formula & symmetry & functional & result \\
\hline
trigonal CrRh3Ga2 & #164 & DFT (r2SCAN) & formation energy -0.59 eV/atom \\
tetragonal DyCu2Si2 & #139 & DFT (r2SCAN) & interband ε2 (3 eV) 15; interband ε2 (5 eV) 9.9 \\